First-principles data

Crystal	System	Method	Mean length of its Al-F bonds to the surface before the kick [Å]	Al–F distance inside the group before the recoil kick [Å]	net Bader charge on the group before the kick [e]	Bader effective charge of the struck aluminum atom before momentum transfer [e]	Mean Bader charge ⟨q_F⟩ of its bonding partners before the recoil [e]
clean Al(100) surface after addition of 9.4 F/nm²	recoil ejection of AlF from the surface, COM kick to AlF along the outward normal, 4 Al-F bonds to slab, group's Al at depth 2.09 Å from topmost atom, A_cell = 1.27 nm², T = 0 K	r2SCAN	1.80	1.64	1.72	2.55	-0.91